First-principles data

tetragonal Cd2SnSiP4 in I-4, silicon-site molybdenum (Mo_Si) / the study of a defect in HSE06 (with r2SCAN's lattice and size correction) / defect's donor level by HSE06, below the conduction-band bottom 1.40 eV / defect's acceptor level by HSE06, above the valence-band top 1.57 eV / defect's deepest level by HSE06, from the nearer band edge 0.57 eV
cubic Ni2AlO4 in Fd-3m / r²SCAN / density 5.23 g/cm³ / energy above competing phases 57 meV/atom / cohesive energy 5.33 eV/atom / states at Fermi level 0.52 per eV per atom
monoclinic K3GeTe3 in C2/c / r2SCAN+rVV10 / density 3.70 g/cm³ / energy above competing phases -48 meV/atom / cohesive energy 3.00 eV/atom
Ni2AuAl in P4/mmm, (111) surface / r²SCAN (remark: on (111), O next to Al and Ni, H to Ni) / energy of H2O's fragments side by side in r2SCAN -1.32 eV
orthorhombic SrGd2O4 in Pnma / r2SCAN+rVV10 / formation energy -3.58 eV/atom
(10-12)-oriented hexagonal BaCuP surface in P63/mmc / r²SCAN (remark: on (10−12), C next to Ba, H to Ba and P) / barrier to splitting adsorbed CH4 in r2SCAN 1.20 eV / barrier to splitting gaseous CH4 in r2SCAN 1.028 eV / transition-state energy for splitting CH4 in r2SCAN 1.03 eV
tetragonal CsAgSn3 in I4mm / r²SCAN / shear modulus 16 GPa / Young's modulus 42 GPa
Hf3PtN in Cmcm / r²SCAN / density 15.06 g/cm³ / energy above competing phases -14 meV/atom / cohesive energy 7.34 eV/atom / states at Fermi level 0.43 per eV per atom
(0 0 1)-oriented orthorhombic Ti4ZnN2 surface in Cmcm / r²SCAN / surface energy 2.28 J/m2
monoclinic Sr2RuTaO6 in C2/m, neutral missing oxygen atom (v_O) / r²SCAN / change of the net moment by a vacancy 0.00 μB
(3 1 -1)-oriented monoclinic Nb3WMo6 surface in P21/m / r²SCAN / surface energy 2.94 J/m2
hexagonal Tb3WO6(BO3) in P63 / r²SCAN / formation energy -3.35 eV/atom
tetragonal HfMn2Al5 in I4/mmm / r²SCAN / volume 15.2 Å³/atom
tetragonal HgZnS2 in I-42d / DD-r2SCANH with spin-orbit coupling / excess of the least direct gap over the band gap by DD-r2SCANH 0.00 eV
(11-26)-oriented rhombohedral CaPb(BO3)2 surface in R-3 / r²SCAN / surface energy 0.87 J/m2
(1 0 0)-oriented orthorhombic NbGaGe surface in Fdd2 / r²SCAN (remark: on (100), next to Nb) / barrier to splitting adsorbed H2 in r2SCAN 0.28 eV / transition-state energy for splitting H2 in r2SCAN -0.14 eV
(1 0 -1)-oriented monoclinic RbAgHfTe3 surface in P21/m / r2SCAN+rVV10 / ionization energy 2.54 eV
hexagonal LuAgSn in P-62m / r²SCAN / density 9.87 g/cm³ / energy above competing phases 15 meV/atom / cohesive energy 4.02 eV/atom / states at Fermi level 0.13 per eV per atom
rhombohedral Bi3Te4 in R-3m / LDA / volume 32.5 Å³/atom
Ho3SnSe2 in C2/m, no spin / r2SCAN+rVV10 / density 8.49 g/cm³ / states at Fermi level 0.272 per eV per atom
orthorhombic Na2CuP in Cmcm / r²SCAN / electronic permittivity by r2SCAN 8.89
tetragonal CdZnGe2P4 in I-4, interstitial nitrogen atom (N_i) / the study of a defect (r2SCAN, against HSE06's band edges) / defect's formation energy in mid-gap, under the growth that favours it 2.98 eV / interstitial's formation energy in mid-gap, from its element 1.95 eV
trigonal Hf6N in P-31m, single strontium impurity atom / r²SCAN / heat of solution of Sr 3.03 eV / heat of solution of Sr at saturation 3.03 eV / change of volume by one atom of Sr 10.6 Å³
Na2UGeO6 in P42/m / r2SCAN+rVV10 / volume 13.8 Å³/atom
(0 0 1)-oriented tetragonal HfTiSb surface in I4/mmm / r²SCAN (remark: on (001), with the saddle 0.08 eV below the gas) / barrier to splitting gaseous H2O in r2SCAN 0.00 eV
(1 0 0)-oriented tetragonal Tm2SnTe surface in I41/amd / r²SCAN / work function 3.98 eV
Pd5Te6 in C2/m, (130) surface / r²SCAN (remark: perhaps lowered by a distortion) / surface energy 0.33 J/m2
(1 0 1)-oriented tetragonal Zr5Hg3 surface in I4/mcm, slab: large / RPBE / adsorption energy of H by RPBE -1.02 eV
ScMnSi2 in Pbam, compare: mixture / RPBE against the same mixture relaxed again / energy in RPBE above the mixture of its competing phases -3 meV per atom
Zr3WN6 in Ia-3 / r2SCAN+rVV10 / shear modulus 121 GPa / Young's modulus 311 GPa
monoclinic PdIrO4 in P2/m, without spin polarization / r²SCAN / formation energy -0.71 eV/atom
monoclinic LiSbO2 in C2/c / rev-vdW-DF2 / density 4.30 g/cm³ / energy above competing phases 49 meV/atom